Simulation summary

intermetallic U2Rh2Ga (space group P4/mbm, tetragonal) was studied in DFT-LDA, where its electronic DOS in a window of about ±0.2 eV centered on the Fermi energy equals 2.154 states/eV per atom, its electron spin polarization in an energy window around EF equals 38.38 % and its maximum local spin moment equals 0.674 μ_B.
Within r2SCAN meta-GGA, Zn3HgCd6S2Te8 (space group P1, triclinic) is found to have a mean atomic volume of 30.9 Å3/atom.
Within MACE-MPA-0+D3(BJ) (machine-learned potential), aluminum gold oxide (AlAu3O6) (space group P-1, triclinic) is found to have a mean atomic volume of 12.5 Å3/atom.
Within DFT (PBEsol), Zn2Sn2GeO8 (space group C2/m, monoclinic) is found to have an average electron effective mass of 0.27 m0.
Within HSE06 hybrid DFT, LuBiO4 (space group P21/c) (+0.5% uniaxial strain along [001]) is found to have a calculated band gap Eg of 2.37 eV.
Within MACE-MPA-0 (machine-learned potential), intermetallic Bi2Au2Sn (space group P3m1, trigonal) (remark: doubtful: it relaxed to a cell whose proportions differ from the given one's by over 8%) is found to have a mean atomic volume of 27.5 Å3/atom.
Within DFT (PBEsol), strontium platinum boride (SrPt2B2) (space group Fddd, orthorhombic) is found to have an electronic DOS in a window of about ±0.2 eV centered on the Fermi energy of 0.434 states/eV per atom.
Within HISS, Rh4NiCu5 (space group P3m1) (-0.5% biaxial strain in the (0001) plane) is found to have an electronic DOS in a window of about ±0.2 eV centered on the Fermi energy of 0.277 states/eV per atom, an electron spin polarization in an energy window around EF of -10.82 % and a maximum local spin moment of 1.418 μ_B.
intermetallic LaYBi2 (space group P4/mmm, tetragonal) was studied in DFT (PBEsol), where its average vF equals 5.105 10⁵ m/s.
Within SevenNet-0 (machine-learned potential), magnesium cadmium copper oxide (MgCdCu4O6) (space group Pmm2, orthorhombic) is found to have a mean atomic volume of 11.4 Å3/atom.
Within B3PW91, Lu5CuSe6S2 (space group R3m, rhombohedral) is found to have a calculated band gap Eg of 2.56 eV.
Within MS0, Al8Sb7As (space group Fmm2, orthorhombic) is found to have a mean atomic volume of 28.8 Å3/atom.